First-principles data

formula & symmetry & system & theory & remark & result \\
\hline
(2×2)-O_hcp/Ru(0001) at θ_O = 0.25 & - & I atom (bonded to Si, and to Ru of the surface; one of 3 alike) of intact adsorbed SiI4, coverage 0.99 × 10¹⁴ cm⁻² & r2SCAN ΔSCF on r2SCAN+rVV10 geometries & not checked against measurements; at best metastable, as a reacted form is lower & I 3d5/2 binding energy shift relative to I bonded to Si in gas-phase SiI$_{4}$ (work function of the adsorbate-free surface added) -1.61 eV; I 3d5/2 BE shift, initial-state part (adsorbate-free surface WF added, reference: I bonded to Si in gas-phase SiI$_{4}$) 0.90 eV; I 3d5/2 BE shift due to final-state effects, referenced to I bound to Si in SiI$_{4}$ vapor (WF of the adsorbate-free surface added to the BE) -2.51 eV \\
α-cristobalite SiO$_{2}$(101) with 4.9 Q³ silanols/nm² & - & C atom (in a molecule with no bond to the surface; bonded to 3 H and N; one of 10 alike) of intact adsorbed Ta(NMe2)5, coverage 0.61 × 10¹⁴ cm⁻² & PBEsol ΔSCF on r2SCAN+rVV10 geometries & not checked against measurements; at best metastable, as a reacted form is lower & ΔE$_{b}$ C 1s relative to C bonded to 3 H and N in PDMAT vapor -0.17 eV \\
(0001) surface of β-Si$_{3}$N$_{4}$ terminated by OH (6.0 nm⁻²) and NH (6.0 nm⁻²) & - & etch step (*N)2(*NH)Si(OH) + HF(g) + HF(g) → (*N)(*NH)SiF(OH) + *NH + HF(g) (HF breaking the Si-N back bond (to *N), with a second HF as the proton's relay), A$_{cell}$ = 1.50 nm² & rev-vdW-DF2//r2SCAN+rVV10 & r2SCAN+rVV10 missed its lab check on barriers; a higher saddle may lie on the way; the saddle may be that of another motion; the surface is metastable, as it has a lower form & activation barrier relative to the adsorbed reactants 1.19 eV; TS energy relative to isolated reactants 0.08 eV; reverse activation barrier with respect to the adsorbed final state 0.55 eV \\
hydroxylated α-Al$_{2}$O$_{3}$(0001) surface bearing 5.1 terminal OH and 5.1 bridging OH per nm² & - & reaction O-H* + ZnEt2 → O-ZnEt* + C2H6 (first ligand exchange), A$_{cell}$ = 1.37 nm² & r2SCAN+rVV10 & this method missed its lab check on barriers & energy barrier relative to the adsorbed reactants 0.59 eV; TS energy relative to isolated reactants -0.18 eV; reverse activation barrier E$_{a}$,r with respect to the adsorbed products 2.01 eV; overall barrier height including desorption, max(E$_{j}$ − E$_{i}$) over all states i and later states j 0.59 eV \\
GeS$_{2}$ (amorphous) & - & reaction Ge-S + HCl → Ge-Cl + H-S of one molecule with one Ge-S bond, at the bond with the lowest-energy activated complex found & PBE0-D3(BJ) on r2SCAN+rVV10 geometries & barely checked against measurements; a learned potential made the glass; probably about 0.2 eV too low, to judge by coupled cluster on molecules; the molecule may have easier ways to react; the attacked bond doesn't fully break & barrier height from the molecule's lowest-energy configuration adjacent to the bond 0.11 eV \\
otherwise H-covered Ge(001)-2×1 & - & reaction AlCl3(g) → AlCl2* + Cl* (dissociative adsorption) at the two atoms of one dimer (bare Ge and bare Ge), 2.56 nm² cell & HSE06-D3(BJ)//r2SCAN+rVV10 & r2SCAN+rVV10 missed its lab check on barriers; no saddle was found & activation barrier relative to the adsorbed state 0.42 eV \\
a Ge vacancy near the interface of HfO2 on Ge(001) & - & 7.5 Å into the Ge from interface 1, the upper (001) face of Ge against HfO2, at a site bonded to 4 Ge & HSE06 hybrid DFT & one site in one model; one charge is only metastable; includes a wider rearrangement of the stack; a nearby site is lower; a lower state of another sort isn't counted; this method missed its lab check; includes rebonding & ε$_{vert}$(+1→0) − E$_{V}$(Ge) -0.12 eV; lattice relaxation energy following the vertical +1 → 0 transition 0.23 eV; ε$_{vert}$(0→+1) − E$_{V}$(Ge) -0.51 eV; lattice relaxation energy following the vertical 0 → +1 transition 0.15 eV; mass-weighted distortion ΔQ (+1/0) 4.2 amu^½ Å \\
reaction Mo(N(CH3)2)* → Mo* + N(CH3)2* on Mo/Si-terminated tetragonal MoSi2(110) & - & - & rev-vdW-DF2 & this method puts whole depositions too far uphill & reaction energy with each species adsorbed separately 0.60 eV \\
Si–C scission in SiF$_{3}$–CH=CH$_{2}$ by aqueous HF$_{2}$⁻ (low-k film cluster model, as made or after plasma exposure) & - & 3 additional explicit water molecules, 1 M etchant, associative mechanism & r2SCAN-D4/SMD//B3LYP-D4 & this method missed its lab check; the change with temperature is unreliable & log₁₀(k$_{TST}$/s⁻¹) per bond (80 °C, [etchant] = 1 M) 3.0 \\
near-interface O interstitial in Al$_{2}$O$_{3}$/Ge(001) & - & 0.1 Å into the amorphous Al2O3 from interface 2, the lower (001) face of Ge against Al2O3, bonded to 1 Al + 2 Ge at charge 0, bonded to 2 Ge at charge -2 & HSE06 hybrid DFT & one site in one model; one charge is only metastable; includes a wider rearrangement of the stack; its rebonding leaves an atom further out short of a bond; the defect moves or rebonds away from this site; not converged with the cell's size; this method missed its lab check; includes rebonding & mass-weighted distortion ΔQ (0/-2) 28.9 amu^½ Å \\
Si(100)-(2×1):F with one F on each dimer atom & - & etch step (*Si)SiF3 + Cl(g) → *Si• + SiClF3(g) (Cl• breaking the last Si-Si back bond; once the site has reacted with 2 F2), 1.18 nm² slab cell & transition-state theory on rev-vdW-DF2//r2SCAN+rVV10 & r2SCAN+rVV10 missed its lab check on barriers; a barrierless path may exist; semilocal DFT tends to lower or remove radicals' barriers & log10 k (k in s⁻¹) at 25 °C, starting from the adsorbed state 11.3; log10 k (k in s⁻¹) at 250 °C, starting from the adsorbed state 11.7 \\
Ag_4 cluster on W(110) with a 1/2 ML (2×1) O overlayer in threefold hollows & - & without surface reaction & RPBE & the same calculation in r2SCAN+rVV10 missed its lab check; a larger cell may hold a lower, longer shape & energy of the non-flat (heaped or upright) geometry referenced to the flat-lying geometry -0.61 eV \\
rutile (TiO$_{2}$) & - & complex of a substitutional gallium impurity at the titanium site and interstitial hydrogen, charge -1, spin 1/2, about C1 symmetry, nucleus: Ti with 6 O at 1.95 to 2.04 Å, with the most spin & DD-PBE0 on HSE06 geometries & not checked against measurements & quadrupole coupling constant eQV_zz/h for titanium-47 15.3 MHz \\
MgF2(110) & - & reaction Mg* + 2 F* + Hacnac(g) → Mg vacancy + MgF(acnac)(g) + HF(g) (acnac = 4-iminopent-2-en-2-olate) at a top Mg atom (originally bonded to 5 F), 1.58 nm² cell & ωB97M-V//r2SCAN+rVV10 & r2SCAN+rVV10 missed its lab check on which materials etch & energy change of the overall reaction per etched atom 5.31 eV \\
bixbyite In$_{2}$O$_{3}$ & Ia-3 & complex of a substitutional zirconium impurity at the indium site and interstitial fluorine, charge +1, spin 1/2, on the In site with 6 O at a mean 2.19 Å, about C1 symmetry, nucleus: O with 4 In at 2.13 to 2.23 Å, 2.62 Å from the atom with the most spin & DD-PBE0 on HSE06 geometries & a lower, rearranged state exists & isotropic hyperfine parameter a for ¹⁷O -11.8 MHz; ¹⁷O dipolar hyperfine coupling T (A∥ = a$_{iso}$ + 2T) -13.2 MHz; oxygen-17 quadrupole coupling constant (QCC) -1.08 MHz; net unpaired spin inside the atomic Voronoi polyhedron 0.073 electrons \\
the gas-phase abstraction Ir(EtCp)(CO)2 + CH3 → Ir(cyclo[C(CH2CH2)CHCHCHCH])(CO)2 + CH4 & - & - & ωB97X-D3(BJ) & - & Hirshfeld partial charge on the Ir atom of the first product 0.04 e; length of the newly formed C–H bond in the second product 1.10 Å; Mayer's bond order for the new carbon-hydrogen bond in the second-listed product 1.00; Hirshfeld partial charge q(C) in the second product -0.17 e \\
w-AlN & - & complex of a substitutional titanium impurity at the aluminum site and a substitutional yttrium impurity at the aluminum site, charge 0, spin 1/2, about Cs symmetry, nucleus: Ti with 4 N at 1.96 to 2.05 Å, part of the defect and with the most spin & r2SCAN on HSE06 geometries & transition-metal guests' couplings missed their lab check; the orbital term is left out, and may be large; in a test radical the isotropic part was over 25% off the all-electron value & A$_{dip}$(⁴⁷Ti) (A∥ = A$_{iso}$ + 2A_dip) 11.7 MHz \\
hydroxylated β-Ga2O3(010), with 5.8 terminal OH and 5.8 bridging OH per nm² & - & surface O atom (bonded to H and Ga, and to Al of the adsorbate; 0.2 Å below the adsorbate-free surface's top heavy atom; one of 2 alike) beside the adsorbed product of the step O-H* + AlMe2(OiPr) → O-AlMe(OiPr)* + CH4, coverage 0.73 per nm² & PBEsol ΔSCF on r2SCAN+rVV10 geometries & its lab check passed, but had no case like this; the product may have lower forms & O 1s binding energy (referenced to the vacuum level of the adsorbate-free surface, calibrated to one measured line) 537.11 eV; oxygen 1s core-electron binding energy shift (ΔCEBE) from the same level in the substrate 1.33 eV \\
Si:S (Fd-3m, [S] = 3.9×10²⁰ cm⁻³, 0.781% of Si sites) & - & periodic neutral impurities, r2SCAN lattice of the undoped host, spin-orbit coupling neglected & TASK on r2SCAN geometries & not checked against measurements; its carriers are neither clearly free nor bound; the conduction band edge is ill-defined & shift of the lowest split CBM level upon doping -0.224 eV; spectral weight of the lowest sublevel of the split CBM 45 %; shift of the second-lowest split CBM level upon doping 0.027 eV; unfolded spectral weight of the second-lowest component of the split conduction band minimum 26 %; dopant-induced energy shift of the third-lowest level arising from conduction-band-edge splitting 0.208 eV; spectral weight of the third-lowest component of the split conduction band edge 27 % \\
zincblende CdTe & - & interstitial silver & r2SCAN+rVV10 with HSE06 band edges + a hydrogenic model with r2SCAN's band mass & a lower state may be missing; spin-orbit coupling matters here, and is left out; less sure for a partly filled d or f shell & ε(+1/0) − E$_{v}$ 1.56 eV; E$_{c}$ − ε(+1/0) 0.01 eV \\
GeSe (amorphous) & - & reaction Ge-Ge + H2 → Ge-H + H-Ge of one molecule with one Ge-Ge bond, lowest obtained in a survey of bonds of the same type & r2SCAN on r2SCAN+rVV10 geometries & the same calculation in r2SCAN+rVV10 missed its lab check on reaction energies; a learned potential made the glass & net reaction energy E$_{rxn}$ (reference: molecule in vacuum and empty glass matrix, negative values favorable) 0.30 eV \\
gaseous GeH3(NiPr2) & - & name: (diisopropylamino)germane & G0W0@ωB97X-D3(BJ)//ωB97X-D3(BJ) & - & binding energy of occupied level 13 counted down from the HOMO, degenerate levels counted once 16.3 eV; binding energy of occupied level 14 counted down from the HOMO, degenerate levels counted once 17.4 eV; binding energy of occupied level 15 counted down from the HOMO, degenerate levels counted once 19.0 eV; binding energy of occupied level 16 counted down from the HOMO, degenerate levels counted once 19.9 eV \\
product complex of the gas-phase protolysis Rh(Me-amd)(CO)2 + N2H4 → Rh(NH2NH)(CO)2 + HMe-amd & - & singlet; HMe-amd: N,N'-dimethylacetamidine, Me-amd: N,N'-dimethylacetamidinate & ωB97X-D3(BJ) & - & entropy difference ΔS vs. free reactants (298 K, 1 bar) -169.3 J/(mol K); net Hirshfeld charge on the first reactant moiety 0.14 e \\
amorphous In-Ga-O with In:Ga = 1:5 & - & Ga atom (bonded to 4 O at 1.86 to 1.90 Å), no defects, quench #7 & r2SCAN with semicore states & such values missed their lab check; a learned potential made the glass & ⁷¹Ga QCC (C_Q) 20.2 MHz \\